Simulation summary

brucite-type ZnH2O2 | r²SCAN+D3(BJ) (remark: doubtful) | Zn-site bond length averaged over the 6 nearest neighbours 2.107 Å